Relaxed structures from a DFT study of Cr on Ga's site at the threading edge (a-type) dislocation in GaN (P63mc)

They can include metastable forms and reference structures, such as a clean host or a free molecule. Learned potentials proposed many of the starting structures, and made any amorphous part.

The defect in the dipole's cell (CrGa339N340, net moment 3 μB), relaxed in r2SCAN:
680
Lattice="27.1075 0 -0.0001 1.6682 27.6389 -0.0003 0 0 10.3674" pbc="T T T"
Ga 19.466 0.172 -0.001
Ga 22.818 0.203 0.002
Ga 16.087 0.31 0
Ga 26.243 0.385 0.004
Ga 12.687 0.517 0
Ga 2.542 0.56 0.002
Ga 5.936 0.707 0.001
Ga 9.297 0.693 0
Ga 7.624 3.472 0
Ga 25.603 16.967 -0.001
Ga 1.493 17.198 0
Ga 4.545 17.357 0.001
Ga 7.634 17.418 -0.001
Ga 10.721 17.377 -0.001
Ga 26.92 19.889 0.016
Ga 15.435 19.97 -0.001
Ga 2.915 20.063 0.005
Ga 12.34 20.106 0
Ga 6.054 20.159 0.001
Ga 9.205 20.173 0
Ga 28.241 22.718 0.007
Ga 4.378 22.852 0.001
Ga 7.626 22.913 0
Ga 10.871 22.891 -0.001
Ga 22.801 25.038 0.012
Ga 19.36 25.166 0.003
Ga 26.321 25.31 0.013
Ga 15.948 25.388 0
Ga 2.599 25.466 0.002
Ga 5.953 25.598 0
Ga 9.271 25.635 0
Ga 12.589 25.561 -0.001
Ga 25.145 22.657 0.111
N 23.879 19.739 1.837
N 18.034 8.432 1.946
N 21.163 8.375 1.945
N 24.3 8.415 1.945
N 14.945 8.579 1.945
N 27.41 8.552 1.944
N 3.33 8.786 1.937
N 11.928 8.795 1.936
N 6.151 9.185 1.888
N 9.111 9.189 1.888
N 19.638 11.178 1.936
N 22.705 11.16 1.936
N 16.607 11.33 1.939
N 25.756 11.275 1.937
N 1.639 11.519 1.938
N 13.617 11.544 1.938
N 4.577 11.815 1.922
N 10.685 11.826 1.922
N 7.631 11.94 1.917
N 21.172 13.91 1.921
N 24.206 13.978 1.925
N 18.172 14.069 1.931
N 15.197 14.303 1.937
N 27.167 14.265 1.939
N 3.041 14.505 1.934
N 12.221 14.529 1.934
N 6.089 14.649 1.932
N 9.175 14.657 1.932
N 22.681 16.605 1.886
N 19.715 16.771 1.915
N 25.588 17.007 1.942
N 16.772 17.059 1.936
N 1.486 17.221 1.94
N 13.776 17.261 1.939
N 4.538 17.369 1.941
N 7.632 17.427 1.94
N 10.725 17.39 1.94
N 21.258 19.423 1.893
N 18.426 19.797 1.929
N 26.94 19.922 1.946
N 15.415 19.986 1.94
N 2.918 20.071 1.948
N 12.332 20.114 1.945
N 6.054 20.161 1.947
N 9.202 20.175 1.946
N 24.999 22.529 1.938
N 19.47 0.145 1.969
N 22.817 0.172 1.97
N 16.092 0.278 1.967
N 26.239 0.348 1.965
N 2.539 0.526 1.965
N 12.69 0.486 1.966
N 5.935 0.685 1.97
N 9.297 0.672 1.97
N 17.836 2.913 1.962
N 21.144 2.875 1.961
N 24.469 2.929 1.962
N 0.746 3.082 1.962
N 14.485 3.053 1.963
N 4.163 3.275 1.967
N 11.081 3.262 1.968
N 7.624 3.462 1.982
N 19.527 5.621 1.956
N 22.781 5.619 1.955
N 16.267 5.704 1.958
N 26.06 5.7 1.957
N 2.284 5.868 1.961
N 12.961 5.869 1.962
N 5.701 6.144 1.973
N 9.552 6.145 1.973
N 20.783 22.327 1.967
N 17.403 22.598 1.956
N 28.233 22.701 1.955
N 4.38 22.839 1.955
N 14.119 22.777 1.955
N 7.626 22.902 1.955
N 10.868 22.881 1.955
N 22.812 25.004 1.983
N 19.365 25.132 1.973
N 26.306 25.263 1.97
N 2.597 25.435 1.961
N 15.948 25.361 1.963
N 12.589 25.54 1.962
N 5.952 25.576 1.962
N 9.27 25.617 1.963
Ga 22.701 18.367 2.532
Ga 19.483 2.002 2.591
Ga 22.811 2.026 2.591
Ga 16.132 2.125 2.592
Ga 26.194 2.182 2.593
Ga 12.742 2.328 2.594
Ga 2.492 2.363 2.595
Ga 5.921 2.542 2.598
Ga 9.322 2.531 2.598
Ga 21.152 4.719 2.59
Ga 17.878 4.759 2.59
Ga 24.437 4.772 2.59
Ga 0.657 4.914 2.591
Ga 14.575 4.893 2.59
Ga 4.051 5.11 2.596
Ga 11.196 5.101 2.596
Ga 7.626 5.327 2.634
Ga 16.44 7.544 2.591
Ga 19.581 7.462 2.591
Ga 22.744 7.46 2.591
Ga 25.901 7.538 2.592
Ga 1.91 7.689 2.593
Ga 13.344 7.694 2.592
Ga 4.925 7.905 2.593
Ga 10.335 7.907 2.593
Ga 21.167 10.209 2.589
Ga 24.263 10.249 2.59
Ga 18.08 10.268 2.59
Ga 15.043 10.422 2.59
Ga 27.325 10.39 2.591
Ga 3.212 10.626 2.588
Ga 12.051 10.637 2.587
Ga 6.132 10.975 2.587
Ga 9.133 10.979 2.586
Ga 19.634 13 2.585
Ga 22.707 12.982 2.585
Ga 25.762 13.104 2.588
Ga 16.619 13.167 2.587
Ga 1.626 13.364 2.587
Ga 13.638 13.388 2.587
Ga 4.6 13.626 2.59
Ga 10.666 13.638 2.589
Ga 7.634 13.737 2.589
Ga 21.16 15.71 2.576
Ga 24.237 15.786 2.582
Ga 18.167 15.894 2.583
Ga 15.211 16.147 2.586
Ga 27.158 16.113 2.588
Ga 3.049 16.33 2.591
Ga 12.216 16.356 2.59
Ga 6.098 16.466 2.591
Ga 9.17 16.474 2.591
Ga 19.746 18.578 2.574
Ga 16.856 18.903 2.587
Ga 25.457 18.883 2.554
Ga 1.413 19.05 2.594
Ga 13.837 19.095 2.589
Ga 4.508 19.196 2.591
Ga 10.752 19.218 2.59
Ga 7.632 19.253 2.59
Ga 22.148 21.003 2.578
Ga 18.963 21.573 2.581
Ga 26.624 21.735 2.57
Ga 15.699 21.803 2.583
Ga 2.786 21.898 2.586
Ga 12.463 21.942 2.587
Ga 6.018 21.991 2.589
Ga 9.24 22.006 2.589
Ga 21.041 24.17 2.592
Ga 24.618 24.267 2.583
Ga 17.59 24.423 2.588
Ga 28.052 24.523 2.584
Ga 14.224 24.61 2.588
Ga 4.307 24.67 2.589
Ga 7.619 24.738 2.59
Ga 10.911 24.718 2.59
Ga 22.813 26.889 2.592
Ga 19.42 26.986 2.591
Ga 26.236 27.087 2.59
Ga 16.013 27.198 2.591
Ga 2.543 27.266 2.592
Ga 5.934 27.418 2.592
Ga 12.626 27.384 2.592
Ga 9.281 27.463 2.593
Ga 7.632 8.459 2.717
N 21.154 4.733 4.548
N 17.881 4.773 4.549
N 24.436 4.79 4.548
N 0.652 4.938 4.55
N 16.447 7.538 4.537
N 19.583 7.462 4.538
N 22.742 7.461 4.538
N 25.894 7.537 4.536
N 1.893 7.68 4.531
N 13.364 7.681 4.532
N 4.891 7.88 4.522
N 10.371 7.879 4.522
N 7.633 8.164 4.509
N 21.166 10.2 4.531
N 24.268 10.239 4.531
N 18.075 10.255 4.531
N 15.036 10.402 4.532
N 27.334 10.373 4.531
N 3.221 10.607 4.527
N 12.043 10.615 4.527
N 6.147 10.932 4.504
N 9.119 10.936 4.504
N 19.624 12.983 4.522
N 22.712 12.968 4.522
N 16.604 13.146 4.527
N 25.78 13.083 4.524
N 1.642 13.343 4.53
N 13.623 13.364 4.53
N 4.617 13.603 4.522
N 10.652 13.614 4.522
N 7.635 13.716 4.518
N 21.155 15.689 4.501
N 24.256 15.763 4.51
N 18.157 15.875 4.519
N 15.2 16.124 4.53
N 27.17 16.094 4.532
N 3.062 16.313 4.531
N 12.206 16.337 4.53
N 6.103 16.452 4.529
N 9.166 16.46 4.529
N 22.71 18.339 4.455
N 19.751 18.56 4.495
N 16.864 18.881 4.53
N 25.483 18.865 4.514
N 1.417 19.04 4.54
N 13.839 19.08 4.536
N 4.511 19.189 4.538
N 7.633 19.248 4.538
N 10.752 19.209 4.537
N 22.22 21.071 4.527
N 26.656 21.735 4.533
N 15.71 21.806 4.548
N 2.786 21.903 4.546
N 12.467 21.946 4.547
N 6.017 21.998 4.546
N 9.242 22.012 4.546
N 24.615 24.331 4.549
N 19.483 2.023 4.556
N 22.815 2.05 4.556
N 16.131 2.151 4.555
N 26.194 2.214 4.553
N 2.493 2.396 4.558
N 12.74 2.357 4.559
N 5.922 2.566 4.568
N 9.32 2.553 4.568
N 14.58 4.911 4.55
N 4.047 5.137 4.559
N 11.201 5.125 4.559
N 7.626 5.337 4.593
N 18.992 21.582 4.553
N 21.047 24.2 4.57
N 17.596 24.448 4.556
N 14.226 24.63 4.553
N 28.054 24.553 4.554
N 4.307 24.692 4.553
N 10.912 24.734 4.552
N 7.62 24.755 4.552
N 22.816 26.913 4.566
N 19.419 27.016 4.56
N 26.236 27.127 4.555
N 16.011 27.228 4.557
N 2.544 27.301 4.556
N 5.936 27.444 4.558
N 12.623 27.409 4.558
N 9.281 27.485 4.559
Ga 21.299 19.417 5.133
Ga 19.467 0.171 5.183
Ga 22.818 0.204 5.186
Ga 16.088 0.309 5.184
Ga 26.244 0.385 5.187
Ga 12.688 0.516 5.184
Ga 2.542 0.561 5.185
Ga 5.936 0.707 5.184
Ga 9.297 0.693 5.184
Ga 17.835 2.934 5.181
Ga 21.145 2.895 5.182
Ga 24.472 2.957 5.182
Ga 0.746 3.114 5.182
Ga 14.485 3.08 5.181
Ga 4.164 3.31 5.182
Ga 11.08 3.294 5.181
Ga 7.624 3.473 5.184
Ga 19.529 5.631 5.179
Ga 22.781 5.631 5.179
Ga 16.271 5.713 5.177
Ga 26.057 5.714 5.177
Ga 2.278 5.882 5.173
Ga 12.967 5.879 5.172
Ga 5.703 6.172 5.17
Ga 9.55 6.172 5.169
Ga 18.035 8.425 5.181
Ga 21.163 8.373 5.18
Ga 24.3 8.411 5.18
Ga 27.408 8.541 5.181
Ga 14.949 8.564 5.181
Ga 3.322 8.766 5.18
Ga 11.937 8.772 5.18
Ga 6.183 9.13 5.159
Ga 9.081 9.133 5.159
Ga 19.633 11.166 5.18
Ga 22.708 11.15 5.18
Ga 16.599 11.312 5.18
Ga 25.767 11.261 5.181
Ga 1.65 11.499 5.178
Ga 13.608 11.52 5.178
Ga 4.597 11.788 5.175
Ga 10.666 11.798 5.175
Ga 7.632 11.915 5.173
Ga 21.169 13.895 5.176
Ga 24.22 13.962 5.179
Ga 18.161 14.051 5.177
Ga 27.182 14.245 5.178
Ga 15.183 14.279 5.178
Ga 3.058 14.484 5.181
Ga 12.205 14.506 5.18
Ga 6.097 14.634 5.18
Ga 9.169 14.641 5.18
Ga 22.685 16.6 5.158
Ga 19.717 16.757 5.173
Ga 16.766 17.035 5.178
Ga 25.592 16.991 5.17
Ga 1.494 17.203 5.187
Ga 13.769 17.241 5.182
Ga 4.544 17.357 5.184
Ga 7.633 17.418 5.183
Ga 10.72 17.377 5.183
Ga 23.873 19.647 5.239
Ga 18.454 19.774 5.183
Ga 26.928 19.908 5.192
Ga 15.43 19.971 5.183
Ga 2.917 20.065 5.188
Ga 12.338 20.107 5.184
Ga 6.055 20.16 5.185
Ga 9.204 20.173 5.184
Ga 20.824 22.33 5.175
Ga 17.42 22.608 5.176
Ga 28.245 22.724 5.191
Ga 14.127 22.787 5.181
Ga 4.379 22.853 5.185
Ga 7.627 22.913 5.183
Ga 10.872 22.891 5.182
Ga 22.806 25.039 5.196
Ga 19.364 25.162 5.186
Ga 26.323 25.313 5.197
Ga 15.95 25.387 5.183
Ga 2.601 25.468 5.186
Ga 5.954 25.599 5.184
Ga 9.272 25.635 5.184
Ga 12.59 25.56 5.183
Ga 25.155 22.663 5.301
N 16.091 0.278 7.15
N 26.24 0.348 7.148
N 2.539 0.526 7.149
N 12.69 0.486 7.149
N 17.836 2.913 7.146
N 21.144 2.875 7.145
N 24.47 2.929 7.146
N 0.746 3.082 7.146
N 14.485 3.053 7.147
N 19.527 5.621 7.139
N 22.781 5.619 7.139
N 16.267 5.704 7.141
N 26.06 5.7 7.141
N 2.284 5.868 7.145
N 12.961 5.869 7.146
N 18.034 8.432 7.13
N 21.163 8.376 7.129
N 24.3 8.415 7.129
N 14.945 8.579 7.129
N 27.41 8.552 7.128
N 3.329 8.786 7.12
N 11.928 8.795 7.12
N 6.151 9.185 7.072
N 9.111 9.189 7.071
N 19.638 11.178 7.12
N 22.705 11.161 7.119
N 16.607 11.33 7.123
N 25.756 11.276 7.121
N 1.639 11.52 7.121
N 13.617 11.544 7.121
N 4.577 11.815 7.106
N 10.685 11.826 7.106
N 7.631 11.94 7.101
N 21.172 13.909 7.106
N 24.206 13.979 7.108
N 18.173 14.07 7.115
N 15.197 14.303 7.121
N 27.166 14.266 7.121
N 3.041 14.505 7.118
N 12.221 14.529 7.118
N 6.089 14.649 7.116
N 9.175 14.657 7.116
N 22.679 16.605 7.073
N 19.717 16.774 7.1
N 25.586 17.018 7.116
N 16.772 17.059 7.12
N 1.486 17.221 7.125
N 13.776 17.261 7.123
N 4.537 17.369 7.125
N 7.632 17.427 7.124
N 10.725 17.39 7.124
N 21.262 19.428 7.05
N 18.426 19.798 7.117
N 26.937 19.918 7.127
N 15.416 19.986 7.125
N 2.919 20.071 7.131
N 12.333 20.114 7.129
N 6.054 20.161 7.131
N 9.202 20.175 7.13
N 20.783 22.329 7.145
N 25.004 22.534 7.122
N 17.4 22.6 7.137
N 28.233 22.7 7.14
N 4.38 22.839 7.138
N 14.118 22.778 7.138
N 7.626 22.902 7.139
N 10.868 22.882 7.138
N 2.597 25.435 7.146
N 15.947 25.361 7.146
N 12.589 25.54 7.146
N 5.952 25.576 7.146
N 9.27 25.617 7.146
N 19.47 0.145 7.153
N 22.817 0.172 7.153
N 5.935 0.685 7.154
N 9.297 0.672 7.154
N 4.163 3.275 7.151
N 11.081 3.262 7.152
N 7.624 3.462 7.165
N 5.701 6.144 7.157
N 9.552 6.145 7.157
N 23.886 19.763 7.155
N 22.813 25.004 7.167
N 19.365 25.132 7.156
N 26.307 25.265 7.153
Ga 22.69 18.366 7.721
Ga 19.483 2.003 7.775
Ga 22.811 2.026 7.775
Ga 16.132 2.125 7.775
Ga 26.194 2.182 7.776
Ga 12.742 2.328 7.778
Ga 2.492 2.363 7.779
Ga 5.921 2.542 7.782
Ga 9.322 2.531 7.782
Ga 21.152 4.719 7.774
Ga 17.878 4.759 7.774
Ga 24.437 4.772 7.774
Ga 0.657 4.915 7.775
Ga 14.575 4.894 7.774
Ga 4.051 5.11 7.78
Ga 11.196 5.101 7.779
Ga 7.626 5.327 7.818
Ga 16.439 7.544 7.775
Ga 19.581 7.462 7.775
Ga 22.744 7.46 7.774
Ga 25.901 7.538 7.775
Ga 1.91 7.689 7.777
Ga 13.344 7.695 7.776
Ga 4.925 7.905 7.777
Ga 10.335 7.907 7.776
Ga 21.167 10.209 7.773
Ga 24.263 10.249 7.774
Ga 18.08 10.269 7.774
Ga 15.043 10.422 7.774
Ga 27.325 10.39 7.775
Ga 3.211 10.626 7.771
Ga 12.051 10.637 7.771
Ga 6.132 10.975 7.77
Ga 9.133 10.979 7.77
Ga 19.634 13.001 7.77
Ga 22.708 12.982 7.769
Ga 25.762 13.104 7.772
Ga 16.619 13.167 7.771
Ga 1.625 13.364 7.771
Ga 13.638 13.388 7.77
Ga 4.6 13.626 7.774
Ga 10.666 13.638 7.773
Ga 7.634 13.737 7.773
Ga 21.16 15.709 7.762
Ga 24.239 15.789 7.763
Ga 18.168 15.896 7.766
Ga 15.211 16.147 7.77
Ga 27.156 16.113 7.77
Ga 3.05 16.33 7.776
Ga 12.217 16.356 7.773
Ga 6.098 16.466 7.775
Ga 9.17 16.474 7.774
Ga 19.754 18.583 7.755
Ga 16.857 18.902 7.772
Ga 25.478 18.873 7.792
Ga 1.414 19.051 7.776
Ga 13.837 19.095 7.773
Ga 4.508 19.196 7.775
Ga 10.752 19.218 7.774
Ga 7.632 19.253 7.774
Ga 22.113 21.004 7.794
Ga 18.955 21.577 7.764
Ga 26.621 21.732 7.752
Ga 15.698 21.804 7.766
Ga 2.786 21.898 7.77
Ga 12.462 21.942 7.77
Ga 6.018 21.991 7.773
Ga 9.24 22.006 7.772
Ga 21.04 24.173 7.777
Ga 24.62 24.268 7.768
Ga 17.589 24.424 7.772
Ga 28.051 24.522 7.768
Ga 14.223 24.61 7.772
Ga 4.307 24.67 7.773
Ga 7.619 24.738 7.774
Ga 10.911 24.718 7.773
Ga 22.813 26.889 7.776
Ga 19.419 26.987 7.774
Ga 26.237 27.088 7.774
Ga 16.012 27.198 7.775
Ga 2.542 27.266 7.776
Ga 5.934 27.418 7.776
Ga 12.626 27.384 7.775
Ga 9.281 27.463 7.776
Ga 7.632 8.459 7.9
N 22.763 18.379 9.649
N 19.483 2.024 9.74
N 22.815 2.05 9.74
N 16.13 2.152 9.739
N 26.194 2.213 9.737
N 2.493 2.395 9.742
N 12.74 2.358 9.742
N 21.153 4.733 9.732
N 17.881 4.773 9.733
N 24.436 4.79 9.732
N 0.652 4.937 9.733
N 14.58 4.912 9.734
N 4.047 5.136 9.743
N 11.201 5.125 9.743
N 16.448 7.539 9.72
N 19.584 7.462 9.722
N 22.742 7.461 9.722
N 25.894 7.537 9.72
N 1.893 7.679 9.715
N 13.365 7.682 9.716
N 4.892 7.879 9.705
N 10.372 7.879 9.705
N 7.633 8.163 9.693
N 21.166 10.201 9.715
N 24.267 10.239 9.715
N 18.077 10.257 9.715
N 15.037 10.403 9.715
N 27.335 10.371 9.714
N 3.223 10.604 9.711
N 12.043 10.616 9.711
N 6.148 10.932 9.688
N 9.12 10.936 9.688
N 19.63 12.991 9.706
N 22.712 12.968 9.705
N 16.607 13.147 9.711
N 25.782 13.08 9.708
N 1.647 13.336 9.713
N 13.624 13.365 9.713
N 4.618 13.602 9.706
N 10.652 13.614 9.705
N 7.635 13.716 9.701
N 21.173 15.708 9.687
N 24.261 15.756 9.689
N 18.164 15.878 9.702
N 15.203 16.124 9.714
N 27.181 16.074 9.713
N 3.065 16.312 9.715
N 12.207 16.337 9.714
N 6.104 16.452 9.713
N 9.167 16.46 9.713
N 19.781 18.566 9.678
N 25.492 18.796 9.742
N 16.873 18.879 9.714
N 1.415 19.037 9.722
N 13.842 19.08 9.72
N 4.51 19.189 9.722
N 7.633 19.248 9.721
N 10.753 19.209 9.721
N 22.15 21.092 9.732
N 18.969 21.588 9.734
N 26.649 21.721 9.717
N 15.704 21.806 9.731
N 2.785 21.901 9.73
N 12.466 21.946 9.73
N 6.016 21.998 9.73
N 9.241 22.012 9.73
N 24.614 24.331 9.735
N 17.592 24.45 9.74
N 28.051 24.548 9.738
N 14.225 24.63 9.737
N 4.306 24.691 9.737
N 10.911 24.734 9.736
N 7.619 24.755 9.736
N 19.416 27.019 9.744
N 26.236 27.125 9.74
N 16.01 27.23 9.74
N 2.543 27.299 9.739
N 5.936 27.444 9.742
N 12.623 27.409 9.742
N 9.281 27.485 9.742
N 5.922 2.565 9.751
N 9.32 2.553 9.752
N 7.626 5.337 9.777
N 21.037 24.205 9.754
N 22.815 26.912 9.75
Ga 6.183 9.129 10.343
Ga 9.081 9.133 10.343
Ga 22.71 16.62 10.344
Cr 23.892 19.798 10.286
Ga 17.834 2.935 10.365
Ga 21.145 2.895 10.365
Ga 24.472 2.956 10.365
Ga 0.746 3.114 10.366
Ga 14.484 3.081 10.364
Ga 4.164 3.309 10.366
Ga 11.08 3.294 10.365
Ga 19.529 5.631 10.363
Ga 22.781 5.631 10.363
Ga 16.271 5.713 10.361
Ga 26.057 5.714 10.361
Ga 2.278 5.881 10.357
Ga 12.967 5.879 10.356
Ga 5.703 6.171 10.354
Ga 9.55 6.172 10.353
Ga 18.036 8.427 10.364
Ga 21.163 8.373 10.364
Ga 24.3 8.411 10.364
Ga 27.408 8.54 10.365
Ga 14.95 8.565 10.364
Ga 3.323 8.764 10.364
Ga 11.937 8.773 10.363
Ga 19.635 11.17 10.364
Ga 22.708 11.15 10.364
Ga 16.6 11.313 10.364
Ga 25.767 11.259 10.365
Ga 1.652 11.495 10.362
Ga 13.608 11.521 10.362
Ga 4.598 11.787 10.359
Ga 10.666 11.798 10.359
Ga 7.633 11.915 10.357
Ga 21.176 13.906 10.359
Ga 24.221 13.96 10.362
Ga 18.163 14.054 10.361
Ga 27.187 14.236 10.362
Ga 15.184 14.279 10.362
Ga 3.059 14.483 10.364
Ga 12.206 14.506 10.364
Ga 6.098 14.634 10.364
Ga 9.169 14.641 10.363
Ga 19.723 16.762 10.356
Ga 16.77 17.035 10.362
Ga 13.771 17.24 10.366
Ga 21.325 19.42 10.353
Ga 18.466 19.773 10.362
Ga 20.787 22.335 10.36
Ga 17.409 22.609 10.361
Ga 14.124 22.787 10.365
